Calculated properties

the aqueous cleavage of the Si-H bond of SiH(GeH3)2-H (a cluster model of SiGe) by acid hydrolysis with H3O⁺, 3 further explicit waters, etchant at 1 mol/L, direct path with no adduct by r2SCAN-D4/SMD//B3LYP-D4 (remark: this method missed its lab check; the change with temperature is unreliable; probably too high, as the hydronium must stay beside the bond) -> log10 of the Eyring rate constant per bond (s⁻¹) at 80 °C and 1 M etchant -7.0, log10 of the Eyring rate constant per bond (s⁻¹) at 160 °C and 1 M etchant -5.0
gaseous Pt(cod), name: (1,5-cyclooctadiene)platinum by binary-encounter-Bethe (BEB) theory on G0W0 levels//ωB97X-D3(BJ) (remark: not checked against measurements) -> maximum total electron ionization cross section σ_max 31.3 Å², electron energy at which the ionization cross section peaks 69 eV
unsupported (10-11)-oriented slab of 6 cation layers from the P-3m1 hexagonal polymorph of La2O3, indexed on a 3.9 × 3.9 × 6.1 Å cell, 2×1 cell, with 3 H2O taken up on each face per 55 Å² cell by r2SCAN+rVV10 (remark: this method missed its lab check) -> surface energy per unit area (mean of both faces, relative to the crystal and free H2O at 0 K) -0.31 J/m^2, integral adsorption energy per H2O, starting from the uncovered film (negative for exothermic uptake) -2.051 eV
aqueous cleavage of the Si-O bond of Si(OSi(OH)3)2F-OSi(OH)3 (a cluster model of SiO2) by OH⁻, 3 further explicit waters, etchant at 1 mol/L, associative path by LC-ωPBE-D3(BJ)/SMD//B3LYP-D4 (remark: this method missed its lab check; the change with temperature is unreliable; rough, as its top isn't a saddle) -> log10 of the Eyring rate constant per bond (s⁻¹) at 80 °C and 1 M etchant 4.3
Ge-O bond breaking in the cluster Ge(GeH3)2(OH)-OGeH3, modelling the native oxide of germanium, by H3PO4 in aqueous solution, 3 further explicit waters, etchant at 1 mol/L, associative path by ωB97M-V/SMD//B3LYP-D4 (remark: this method missed its lab check) -> ΔE_el(separated reactants → product complex) -72.4 kJ mol⁻¹
amorphous mixed oxide of indium, gallium and zinc in the atomic proportions 1:1:4, Ga atom (bonded to 4 O; 3.13 Å from the defect) at interstitial H (charge -1; as H on metal; nearest metals Zn at 1.6 Å, Zn at 1.7 Å, Ga at 3.0 Å, Ga at 3.1 Å and Zn at 3.6 Å) by LAK on r2SCAN geometries (remark: such values missed their lab check; a learned potential made the glass; usually not the lowest form at this charge) -> ⁷¹Ga quadrupole coupling constant (C_Q) 15.7 MHz
monoclinic zirconium(IV) oxide (P21/c, #14), Sr atom occupying a Zr lattice site, net spin 1 μB at charge +1 and 0 μB at charge 0 by hybrid DFT (HSE06) (remark: the same atoms are lower as another defect; the host also self-traps holes; such energies were too low in their lab check) -> E_opt (vertical), hole photoionization to the valence band from charge +1 2.30 eV
ceria (CeO2) (Fm-3m), interstitial K by DFT (r2SCAN) -> nearest-neighbor K-O distance (charge state 0) 2.44 angstrom
polar orthorhombic Hf0.5Zr0.5O2 (space group Pca2_1) with 12.5% of the cations replaced by La and 6.25% of the anions replaced by F, stress-free, one quasi-random Hf14Zr14La4O60F4 cell, single domain, axis 1 the long one and 3 along the polarization as counted from fluorite by DFT (r2SCAN) (remark: not checked against measurements) -> elastic tensor component C44 79 GPa, elastic tensor component C55 68 GPa, elastic tensor component C66 95 GPa
(31-40)-oriented 180° domain wall in CuBr with the wurtzite structure, an IDB* with a kink every 3½ cells, whose step moves those kinks, at -3% biaxial strain across the polar axis by DFT (r2SCAN) (remark: not checked against measurements; the functionals may have ended in unlike forms of the wall) -> γ_DW -32 mJ/m²
H-passivated Ge(111) (one H per top Ge atom) in which 0.8 H/nm² have been swapped for Cl, 1.25 nm² cell by r2SCAN+rVV10 -> Q_Bader (mean, before modification) of surface Ge that ends up bonded to 1 added Cl 0.31 e, average Bader charge on surface Ge atoms with 1 added Cl, after surface modification 0.45 e, average backbond length to Ge before the modification for surface Ge bound to 1 of the added Cl (intact backbonds only) 2.438 angstrom, ⟨d(Ge–Ge)⟩ of the intact back bonds after modification for surface Ge bonded to 1 of the added Cl atoms 2.441 angstrom
amorphous oxide of In and Zn in the atomic ratio 1:1, In atom (bonded to 6 O; 2.49 Å from the defect) at interstitial H (charge -1; as a hydroxyl; nearest metals In at 2.5 Å, In at 2.7 Å, In at 2.8 Å, In at 2.8 Å and In at 3.1 Å) by DFT (r2SCAN) (remark: such values missed their lab check, which had only other elements; a learned potential made the glass; it may ionize in a larger cell; metals trap two of the electrons, and in HSE06 such forms are almost never as stable as charge +1) -> ¹¹⁵In C_Q 189 MHz, quadrupolar asymmetry 0.67
cubic Al8SbAs7 (F-43m, #216), Co in an interstitial position, an ordered alloy by DD-RSH-CAM (remark: a lower state may be missing; a further charge may be stable; this method missed its lab check) -> most positive stable charge 1 e, lowest stable net charge 0.00 e
Co (P63/mmc), step along [0001] on the (10-10) surface, unreconstructed, terrace ending in a close pair of planes, one layer high, from the vicinal (4-1-30) surface with terraces 8.6 Å wide, lowest-energy edge termination in PBEsol, whose least coordinated atom is Co with 7 neighbours by LDA on rescaled PBEsol geometries (remark: such dipoles came out smaller than the few measured ones) -> dipole moment per step-edge period μ_step (positive for a work function decrease) 0.183 D
orthorhombic hafnium(IV) oxide (HfO2) (Pca21, #29), complex of a Mg atom occupying a Hf lattice site and an Y atom occupying a Hf lattice site, in its lowest form at each charge by DD-r2SCAN (remark: not checked against measurements) -> Ω_rel at q = 0 7.6 Å³
F penetration into hexagonal MoSi2 through its Si-terminated (10-11) surface, the most weakly bound atom of an adsorbed layer of 9.8 F atoms/nm² (7 per cell), with the others left on the surface, from its most stable site up to 2.15 Å deep to that 2.15 to 4.3 Å deep by BEEF-vdW + harmonic transition-state theory on rescaled rev-vdW-DF2 geometries and vibrations (remark: not checked against measurements; a whole plane shifted sideways, so it may depend on the slab's size) -> log₁₀ rate constant (s⁻¹) at 200 °C 0.9, log₁₀ rate constant (s⁻¹) at 300 °C 3.0, log₁₀ rate constant (s⁻¹) at 400 °C 4.5
low quartz (silicon(IV) oxide), complex of an Al atom occupying a Si lattice site and a Zr atom occupying a Si lattice site, net spin 1 μB at charge 0 and 0 μB at charge -1 by hybrid DFT (HSE06) (remark: the pair isn't bound at some charges; from an extrapolated curve; such barriers missed their lab check, and real ones can be far lower) -> classical activation energy for electron capture at charge 0, from the CC diagram 2.41 eV, E_b,p (classical, CC diagram, q = -1 before capture) 0.16 eV
alpha-Al2O3 (R-3c), F on O's site, net spin 1 μB at charge 0 and 0 μB at charge -1 by DFT (r2SCAN) (remark: one charge is never the lowest (negative U); it has rearranged away from the named sites) -> generalized coordinate change ΔQ, charge states 0/-1 5.65 amu^½ Å, maximum displacement of any atom between the q = 0 and q = -1 geometries 0.93 angstrom
orthorhombic rhodium monosilicide (RhSi) (Pnma, #62), Ag atom occupying a Si lattice site, rich limits set by the pure elements or spontaneous vacancies, ignoring other compounds by PBEsol on r2SCAN geometries (remark: not checked against measurements) -> defect formation energy of dissolved Ag, Rh-rich chemical potentials, bulk Ag reference 1.71 eV, defect formation energy of dissolved Ag, Si-rich chemical potentials, bulk Ag reference 3.48 eV
orthorhombic disilicon dinitride oxide (Si2N2O) (Cmc21, #36), complex of a B atom occupying a Si lattice site and an O-on-N antisite, charge -1, spin 1/2, about C1 symmetry, nucleus: Si with 1 O at 1.61 Å and 3 N at 1.73 to 1.74 Å, 2.74 Å from the atom with the most spin by PBEsol on HSE06 geometries (remark: this charge is never the stable one; the isotropic part lacks core polarization) -> isotropic ²⁹Si hyperfine parameter A_iso -22.6 MHz, axial spin-dipolar term b of the ²⁹Si A-tensor (A∥ = a_iso + 2b) -0.91 MHz
a Si vacancy near the interface of HfO2/SiO2 on Si(110), 6.5 Å into the Si from interface 4, the lower (110) face of Si against SiO2, at a site bonded to 4 Si by HISS (remark: one site in one model; one charge is only metastable; a nearby site is lower; a lower state of another sort isn't counted; the same calculation in HSE06 missed its lab check) -> Fermi energy relative to the Si VBM at which charge states +2 and +1 are equally stable -0.08 eV
amorphous In2O3, O atom (bonded to 4 In; 3.85 Å from the defect) at an O vacancy (charge +2; the missing O was bonded to 3 In; nearest metals In at 2.3 Å, In at 2.4 Å, In at 3.3 Å, In at 3.4 Å and In at 4.0 Å) by LAK on r2SCAN geometries (remark: such values missed their lab check; a learned potential made the glass; includes a lasting rearrangement of the glass) -> ¹⁷O quadrupole coupling C_Q (eQV_zz/h) -2.24 MHz
amorphous Al2O3 on amorphous InGa3Zn2O8, Ga atom (bonded to 4 O at 1.85 to 1.97 Å; 3.0 Å from the defect's centre; 0.1 Å into the amorphous Al2O3 from the interface) at an O vacancy (charge +2; 1.9 Å into the amorphous Al2O3 from the interface) in a stack by r2SCAN ΔSCF on HSE06 geometries (remark: atoms' shifts narrowly missed their lab check; one small model of the interface) -> defect-induced shift in the Ga 2p binding energy of the same atom 0.84 eV
shorted metal-ferroelectric-metal structure of Pca2_1 HfO2(001) with Zr-terminated ZrB2(0001) as top and bottom electrodes, 8 cation planes thick, AlB2-type ZrB2 strained to fit the film, abrupt single-domain model, polarization counted from cubic fluorite by PBEsol with a finer k-mesh on r2SCAN+rVV10 geometries (remark: the same calculation in HSE06 missed its lab check) -> electron injection barrier at the electrode from which the polarization points away 1.00 eV, Φ_n (P pointing toward the interface) 0.40 eV, hole Schottky barrier height with polarization pointing away from the interface 3.35 eV, depth of the valence-band maximum below the electrode Fermi level (P toward the interface) 3.95 eV